When CO(ads) on Ni(111) (0.85 nm² cell) is calculated with RPBE//rev-vdW-DF2 (remark: not checked against measurements; the surface itself rearranges; a forced packing, past saturation), the average binding energy per adsorbate at 16.5 per nm², with negative meaning bound is -0.36 eV.
When amorphous W2N (without spin) is calculated with r²SCAN (remark: not checked against measurements; a learned potential made the glass; rough, from one cell), the bulk modulus is 280 GPa.
When the reaction cyclo[BBB]* → BBB* on Rh(211) is calculated with RPBE//rev-vdW-DF2 (remark: not checked against measurements; the surface itself rearranges), the ΔE_rxn (species adsorbed separately) is -1.11 eV.
When Ru/Ag(110) (single adatom) is calculated with transition-state theory on RPBE with r2SCAN+rVV10's prefactor (remark: the same calculation in r2SCAN+rVV10 missed its lab check on barriers; the adatom is metastable, as it's lower once it enters or rearranges the surface), the hop frequency per pathway in the easiest direction at 25 °C is 610000 s⁻¹, the hop frequency per pathway in the easiest direction at 100 °C is 1.3e+07 s⁻¹, the hop frequency per pathway in the easiest direction at 250 °C is 4.2e+08 s⁻¹ and the hop frequency per pathway in the easiest direction at 400 °C is 2.9e+09 s⁻¹.